Computed values

amorphous Ga20Ge16S50Se14
functional: r2SCAN+rVV10
remark: a learned potential made the glass; this method failed its lab check; its conductivities tend to be low
Allen-Feldman thermal conductivity at 300 K: 0.221 W/(m K)
thermal diffusivity at 300 K: 0.153 mm²/s

amorphous As16Ge14Se70
functional: r2SCAN+rVV10
remark: a learned potential made the glass; this method failed its lab check; its conductivities tend to be low
Allen-Feldman thermal conductivity at 300 K: 0.143 W/(m K)
thermal diffusivity at 300 K: 0.109 mm²/s

Ta0.71Y0.29O2.21 glass
functional: r2SCAN+rVV10
remark: a learned potential made the glass; this method failed its lab check; its conductivities tend to be low
Allen-Feldman thermal conductivity at 300 K: 0.706 W/(m K)
thermal diffusivity at 300 K: 0.312 mm²/s

N43O10Si47 glass (2.589 g/cc)
functional: r2SCAN+rVV10
remark: a learned potential made the glass; this method failed its lab check; its conductivities tend to be low
Allen-Feldman thermal conductivity at 300 K: 1.07 W/(m K)
thermal diffusivity at 300 K: 0.576 mm²/s

Ti0.7Si0.15Ge0.09La0.06O1.97 glass
functional: r2SCAN+rVV10
remark: a learned potential made the glass; this method failed its lab check; its conductivities tend to be low
Allen-Feldman thermal conductivity at 300 K: 0.987 W/(m K)
thermal diffusivity at 300 K: 0.415 mm²/s

S61Sb21Si18 glass
functional: r2SCAN+rVV10
remark: a learned potential made the glass; this method failed its lab check; its conductivities tend to be low
Allen-Feldman thermal conductivity at 300 K: 0.163 W/(m K)
thermal diffusivity at 300 K: 0.128 mm²/s

Sb5Se48Te47 glass
functional: r2SCAN+rVV10
remark: a learned potential made the glass; this method failed its lab check; its conductivities tend to be low
Allen-Feldman thermal conductivity at 300 K: 0.145 W/(m K)
thermal diffusivity at 300 K: 0.120 mm²/s

C0.85Si0.15 glass (2.808 g/cc)
functional: r2SCAN+rVV10
remark: a learned potential made the glass; this method failed its lab check; its conductivities tend to be low
Allen-Feldman thermal conductivity at 300 K: 1.47 W/(m K)
thermal diffusivity at 300 K: 0.716 mm²/s

Ge15S85 glass
functional: r2SCAN+rVV10
remark: a learned potential made the glass; this method failed its lab check; its conductivities tend to be low
Allen-Feldman thermal conductivity at 300 K: 0.161 W/(m K)
thermal diffusivity at 300 K: 0.122 mm²/s

As21Ge44Se35 glass
functional: r2SCAN+rVV10
remark: a learned potential made the glass; this method failed its lab check; its conductivities tend to be low
Allen-Feldman thermal conductivity at 300 K: 0.211 W/(m K)
thermal diffusivity at 300 K: 0.140 mm²/s

amorphous Si62H24N7O7 at 2.115 g/cm³
functional: r2SCAN+rVV10
remark: a learned potential made the glass; the alloy has partly unmixed; this method failed its lab check; its conductivities tend to be low
Allen-Feldman thermal conductivity at 300 K: 0.555 W/(m K)
thermal diffusivity at 300 K: 0.323 mm²/s

Hf0.55Al0.25Si0.13Ti0.07O1.875 glass
functional: r2SCAN+rVV10
remark: a learned potential made the glass; this method failed its lab check; its conductivities tend to be low
Allen-Feldman thermal conductivity at 300 K: 0.809 W/(m K)
thermal diffusivity at 300 K: 0.331 mm²/s

Sn0.73W0.19In0.08O2.15 glass
functional: r2SCAN+rVV10
remark: a learned potential made the glass; this method failed its lab check; its conductivities tend to be low
Allen-Feldman thermal conductivity at 300 K: 0.640 W/(m K)
thermal diffusivity at 300 K: 0.283 mm²/s

Ta0.31Ge0.3Si0.24Nb0.15O2.23 glass
functional: r2SCAN+rVV10
remark: a learned potential made the glass; the cells have voids; this method failed its lab check; its conductivities tend to be low
Allen-Feldman thermal conductivity at 300 K: 0.616 W/(m K)
thermal diffusivity at 300 K: 0.323 mm²/s

Si0.52Al0.34La0.14OxNy glass (N/(N+O) = 0.1)
functional: r2SCAN+rVV10
remark: a learned potential made the glass; this method failed its lab check; its conductivities tend to be low
Allen-Feldman thermal conductivity at 300 K: 0.849 W/(m K)
thermal diffusivity at 300 K: 0.430 mm²/s

Ta0.45Te0.55O2.225 glass
functional: r2SCAN+rVV10
remark: a learned potential made the glass; this method failed its lab check; its conductivities tend to be low
Allen-Feldman thermal conductivity at 300 K: 0.546 W/(m K)
thermal diffusivity at 300 K: 0.267 mm²/s

In0.59Zn0.41O1.295 glass
functional: r2SCAN+rVV10
remark: a learned potential made the glass; this method failed its lab check; its conductivities tend to be low
Allen-Feldman thermal conductivity at 300 K: 0.781 W/(m K)
thermal diffusivity at 300 K: 0.306 mm²/s

Hf0.7Ta0.12Zr0.1La0.08O2.02 glass
functional: r2SCAN+rVV10
remark: a learned potential made the glass; this method failed its lab check; its conductivities tend to be low
Allen-Feldman thermal conductivity at 300 K: 0.824 W/(m K)
thermal diffusivity at 300 K: 0.331 mm²/s

amorphous Zn60Ga40 oxide
functional: r2SCAN+rVV10
remark: a learned potential made the glass; this method failed its lab check; its conductivities tend to be low
Allen-Feldman thermal conductivity at 300 K: 0.774 W/(m K)
thermal diffusivity at 300 K: 0.295 mm²/s

Si0.72C0.28 glass (2.301 g/cc)
functional: r2SCAN+rVV10
remark: a learned potential made the glass; this method failed its lab check; its conductivities tend to be low
Allen-Feldman thermal conductivity at 300 K: 0.735 W/(m K)
thermal diffusivity at 300 K: 0.423 mm²/s

Ga0.32Sn0.3Zn0.21Zr0.17O1.63 glass
functional: r2SCAN+rVV10
remark: a learned potential made the glass; this method failed its lab check; its conductivities tend to be low
Allen-Feldman thermal conductivity at 300 K: 0.867 W/(m K)
thermal diffusivity at 300 K: 0.341 mm²/s

Si0.75Ca0.25OxNy glass (N/(N+O) = 0.51)
functional: r2SCAN+rVV10
remark: a learned potential made the glass; this method failed its lab check; its conductivities tend to be low
Allen-Feldman thermal conductivity at 300 K: 0.967 W/(m K)
thermal diffusivity at 300 K: 0.489 mm²/s

Si0.69Ba0.25Al0.06O1.72 glass
functional: r2SCAN+rVV10
remark: a learned potential made the glass; this method failed its lab check; its conductivities tend to be low
Allen-Feldman thermal conductivity at 300 K: 0.595 W/(m K)
thermal diffusivity at 300 K: 0.353 mm²/s

Al0.53Ba0.47O1.265 glass
functional: r2SCAN+rVV10
remark: a learned potential made the glass; this method failed its lab check; its conductivities tend to be low
Allen-Feldman thermal conductivity at 300 K: 0.596 W/(m K)
thermal diffusivity at 300 K: 0.322 mm²/s

Ge28Sb36Se36 glass
functional: r2SCAN+rVV10
remark: a learned potential made the glass; this method failed its lab check; its conductivities tend to be low
Allen-Feldman thermal conductivity at 300 K: 0.163 W/(m K)
thermal diffusivity at 300 K: 0.119 mm²/s

In0.38Zn0.36Ga0.26O1.32 glass
functional: r2SCAN+rVV10
remark: a learned potential made the glass; this method failed its lab check; its conductivities tend to be low
Allen-Feldman thermal conductivity at 300 K: 0.782 W/(m K)
thermal diffusivity at 300 K: 0.302 mm²/s

La0.39Hf0.32Al0.29O1.66 glass
functional: r2SCAN+rVV10
remark: a learned potential made the glass; this method failed its lab check; its conductivities tend to be low
Allen-Feldman thermal conductivity at 300 K: 0.747 W/(m K)
thermal diffusivity at 300 K: 0.329 mm²/s

Se0.8Ge0.2 glass
functional: r2SCAN+rVV10
remark: a learned potential made the glass; this method failed its lab check; its conductivities tend to be low
Allen-Feldman thermal conductivity at 300 K: 0.132 W/(m K)
thermal diffusivity at 300 K: 0.105 mm²/s

amorphous C61Si28H6N5 at 2.060 g/cm³
functional: r2SCAN+rVV10
remark: a learned potential made the glass; this method failed its lab check; its conductivities tend to be low
Allen-Feldman thermal conductivity at 300 K: 0.871 W/(m K)
thermal diffusivity at 300 K: 0.527 mm²/s

amorphous Zr53Al36Ta11 oxide
functional: r2SCAN+rVV10
remark: a learned potential made the glass; this method failed its lab check; its conductivities tend to be low
Allen-Feldman thermal conductivity at 300 K: 0.999 W/(m K)
thermal diffusivity at 300 K: 0.405 mm²/s

(In2O3)0.71(ZnO)0.29 glass
functional: r2SCAN+rVV10
remark: a learned potential made the glass; this method failed its lab check; its conductivities tend to be low
Allen-Feldman thermal conductivity at 300 K: 0.817 W/(m K)
thermal diffusivity at 300 K: 0.321 mm²/s

amorphous Zr79Hf21 oxide
functional: r2SCAN+rVV10
remark: a learned potential made the glass; this method failed its lab check; its conductivities tend to be low
Allen-Feldman thermal conductivity at 300 K: 0.980 W/(m K)
thermal diffusivity at 300 K: 0.386 mm²/s